Computed values

DFT-LDA run on orthorhombic ordered Si0.5Ge0.5 [Amm2], Co at the Si position (CoSi) (next to 4 Ge), biaxially strained by -1.2% in the (100) plane ({110} in cubic notation), substituted fraction 1/16 (remark: doubtful: it includes the strain energy of another functional's geometry) finished: substitutional energy = 1.80 eV
DFT (PBE) run on Mg4SiGe [P4/mmm] finished: modulus of rigidity (Hill average) = 44.09 GPa, polycrystalline Young's modulus (Hill) = 103.4 GPa, energy relative to the composition-weighted average of Mg2Ge and Mg2Si in their Fm-3m forms = 0.195 meV atom⁻¹, Poisson's ratio (Hill) = 0.172, longitudinal acoustic velocity (polycrystalline average) = 6.642 km/s, transverse wave speed cT in a polycrystalline solid = 4.179 km/s
r2SCAN+D4 run on CuS2 [Pa-3] finished: D(E) averaged from about 0.4 eV below to about 0.4 eV above EF = 0.475 states/eV per atom
DFT (PBEsol) run on tetragonal In3AsP2(110) surface [P4mm], 11.3 Å thick finished: DOS at the Fermi level = 0.432 states/eV per atom
rev-vdW-DF2 run on tetragonal BaMnGe(100) surface [P4/nmm], 9.9 Å thick (remark: doubtful: this method may have relaxed the cell to another structure than the given one) finished: magnetic moment per atom = 0.35 Bohr magnetons per atom
DFT (PBE) run on La2Si3N4O3 [P-421m], (100) surface, 3.9 Å film finished: γ_surf = 1.58 J/m2
MS2 run on monoclinic ordered MgS0.5Se0.5 [Cm], neutral missing Se atom (VSe) (site 2 of 3), 36-atom supercell, referenced to the pure elements (remark: doubtful: it includes the strain energy of another functional's geometry) finished: energy of formation = 4.03 eV
r2SCAN meta-GGA run on trigonal ordered In0.5Al0.5Se0.5Te0.5 [P3m1], Cd at the In position (CdIn) (next to 1 Al and 3 Te), 1 out of 8 (remark: doubtful: the moment doesn't fit the electron count, so bands are partly filled on this k-mesh) finished: cell spin magnetic moment = 0.556 μ_B, maximum local spin moment = 0.107 μ_B
DFT-LDA run on monoclinic ordered PdSe1.5S0.5 [Pc] (remark: doubtful) finished: D(E) averaged from about 0.4 eV below to about 0.4 eV above EF = 0.229 states/eV per atom
mBJ run on triclinic Ti3GeN4O2 [P1] finished: calculated bandgap = 2.99 eV
r2SCAN meta-GGA run on monoclinic ordered Sn0.1Si0.4Ge0.5 [Cm], neutral missing Ge atom (VGe) (site 3 of 5), 30-atom supercell, referenced to the pure elements (remark: doubtful: it includes the strain energy of another functional's geometry) finished: energy of formation = 2.72 eV
MS2 run on rhombohedral BiSbSe3 [R3m], two-dimensional structure, 3-layer slab finished: calculated bandgap = 0.33 eV
PET-MAD-S 1.6+D3(BJ) (machine-learned potential) run on tiemannite (HgSe), (110) surface, 10.9 Å thick finished: γ_surf = 0.33 J/m2
DFT-LDA run on hexagonal MoP(11-20) surface [P-6m2], 4.8 Å thick finished: D(E) averaged from about 0.2 eV below to about 0.2 eV above EF = 0.419 states/eV per atom
r2SCAN meta-GGA run on alpha-quartz GeO2(0001) surface, 9.5 Å thick finished: electron affinity = 4.42 eV
DFT (PBEsol) run on tetragonal Ta2Ga3(100) surface [P4/m], 15.8 Å thick finished: γ_surf = 1.74 J/m2
HSE06@PBE run on trigonal Al2GaP2As(11-20) surface [P3m1], 3.9 Å thick finished: calculated direct band gap = 2.881 eV
HSE06 hybrid DFT run on cubic Cs2InBiBr6 [Fm-3m] finished: calculated bandgap = 1.30 eV
PET-OMat-S (machine-learned potential) run on L10 AuAg [P4/mmm], (110) surface, 12.3 Å film finished: γ_surf = 0.84 J/m2
DFT (PBE) run on trigonal ordered PtSe1.5Te0.5 [P3m1], two-dimensional structure, 3-layer slab (remark: doubtful) finished: vacuum work function = 5.05 eV
DFT (PBEsol) run on monoclinic Ta2WMo2(100) surface [C2/m], 19.4 Å thick finished: D(E) averaged from about 0.2 eV below to about 0.2 eV above EF = 0.596 states/eV per atom
PBE+D3(BJ) run on hexagonal HfSSe [P-6m2], As at the Se position (AsSe), 1 out of 8 (remark: doubtful) finished: D(E) averaged from about 0.4 eV below to about 0.4 eV above EF = 0.298 states/eV per atom
DFT-LDA run on PtNiSe2 [R3m], sheet, 4 layers (remark: doubtful) finished: vacuum work function = 5.27 eV
DFT (PBE) run on cubic NaBiSe2(001) surface [Fd-3m], 6.0 Å thick finished: electron affinity = 3.26 eV
r2SCAN meta-GGA run on rhombohedral MoCoNi3Si7 [R3m], Sn at the Si position (SnSi) (site 5 of 7), 1 out of 21 finished: lattice parameter a = 3.804 Å, c-axis length = 38.89 Å, average distance from the dopant site to its 4 nearest neighbors = 2.473 Å, atomic volume change ΔΩ/Ω0 = 2.364 %
PBE+D3(BJ) run on zinc-blende AlAs [F-43m], neutral Al-on-As antisite, 32-atom cell (remark: doubtful) finished: cell spin magnetic moment = 1.928 μ_B, maximum local spin moment = 0.657 μ_B
DFT (PBE) run on rhombohedral CsKPtCl3Br3(11-20) surface [R3m], 15.0 Å thick finished: IP = 6.64 eV
rev-vdW-DF2 run on monoclinic ordered GeS0.125Se0.625Te0.25 [Pm] finished: calculated bandgap = 0.52 eV
DFT (PBE) run on tetragonal PbSiGe2 [P-4m2] finished: lattice parameter a = 4.208 Å, c-axis length = 6.107 Å
DFT (PBE) run on periclase (MgO), (110) surface, 6.0 Å thick finished: γ_surf = 2.12 J/m2 [measured: MgO (Fm-3m): mean surface energy 1 J/m² (298 K, in vacuum or inert gas)]
DFT (PBE) run on wurtzite LiCl(10-10) surface, 10.2 Å thick finished: IP = 7.49 eV
DFT (PBEsol) run on MgGa3 [P63/mmc], neutral H interstitial, 24-atom cell (remark: doubtful) finished: D(E) averaged from about 0.4 eV below to about 0.4 eV above EF = 0.399 states/eV per atom